First-principles data

When In3PS3 (Pmn2_1) is calculated with r²SCAN, the modulus of elasticity in shear is 14 GPa and the modulus of elasticity is 37 GPa.

We ran r²SCAN on Be2CaN2 (I4/mcm) and found that its modulus of elasticity in shear is 70 GPa and its modulus of elasticity is 176 GPa.

We ran r²SCAN on AlC4Ti3 (Pm-3m) and found that its modulus of elasticity in shear is 155 GPa and its modulus of elasticity is 385 GPa.

When Be2CuGaTe4 (I-4) is calculated with r2SCAN+rVV10, the modulus of elasticity in shear is 35 GPa and the modulus of elasticity is 88 GPa.

When AlCr3Li4O8 (P2/m) is calculated with r2SCAN+U, the modulus of elasticity in shear is 94 GPa and the modulus of elasticity is 232 GPa.

We ran r²SCAN on Cr4MgS8 (F-43m) and found that its modulus of elasticity in shear is 22 GPa and its modulus of elasticity is 59 GPa.

We ran r2SCAN+rVV10 on SrGa12O19 (strontium hexagallate) (P6_3/mmc) and found that its modulus of elasticity in shear is 88 GPa and its modulus of elasticity is 230 GPa.

We ran r2SCAN+rVV10 on Pd3Pb2Sb (Cmc21) and found that its modulus of elasticity in shear is 26 GPa and its modulus of elasticity is 71 GPa.

We ran r²SCAN on In2O5Pb (Pnma) and found that its modulus of elasticity in shear is 40 GPa and its modulus of elasticity is 109 GPa.

We ran r²SCAN on CaPt3Ge (P4mm) and found that its modulus of elasticity in shear is 53 GPa and its modulus of elasticity is 141 GPa.

We ran r²SCAN on InNaNbO12P3 (R3c) and found that its modulus of elasticity in shear is 44 GPa and its modulus of elasticity is 115 GPa.

When Cu7Ge (Fm-3m) is calculated with r²SCAN, the modulus of elasticity in shear is 49 GPa and the modulus of elasticity is 133 GPa.

When La2Cu2Sn (P4/mbm) is calculated with r²SCAN, the modulus of elasticity in shear is 24 GPa and the modulus of elasticity is 63 GPa.

We ran r²SCAN on CuSi4Ti2 (Cmcm) and found that its modulus of elasticity in shear is 109 GPa and its modulus of elasticity is 260 GPa.

When InNi3Sn2 (P6/mmm) is calculated with PBEsol, the modulus of elasticity in shear is 59 GPa and the modulus of elasticity is 154 GPa.

When As3Cd2SbSn2 (C2) is calculated with r2SCAN+rVV10, the modulus of elasticity in shear is 24 GPa and the modulus of elasticity is 62 GPa.

We ran r2SCAN+rVV10 on GeLiMgNa (F-43m) and found that its modulus of elasticity in shear is 30 GPa and its modulus of elasticity is 72 GPa.

When CuAlTeSe (Cc) is calculated with r2SCAN+rVV10, the modulus of elasticity in shear is 29 GPa and the modulus of elasticity is 76 GPa.

We ran r²SCAN on MnC6H2O4N2·2H2O (P-1) and found that its modulus of elasticity in shear is 11 GPa and its modulus of elasticity is 27 GPa.

We ran r²SCAN on CeHf3O8 (P1) and found that its modulus of elasticity in shear is 97 GPa and its modulus of elasticity is 251 GPa.

When ClCuO2Ra2 (R-3m) is calculated with r2SCAN+U+rVV10, the modulus of elasticity in shear is 13 GPa and the modulus of elasticity is 35 GPa.

When Bi2AsS2 (C2/m) is calculated with r2SCAN+rVV10, the modulus of elasticity in shear is 23 GPa and the modulus of elasticity is 57 GPa.

We ran r²SCAN on Al4FeMn3 (P4/mmm) and found that its modulus of elasticity in shear is 68 GPa and its modulus of elasticity is 168 GPa.

We ran r2SCAN+rVV10 on AsGeRh (P2_1/c) and found that its modulus of elasticity in shear is 82 GPa and its modulus of elasticity is 208 GPa.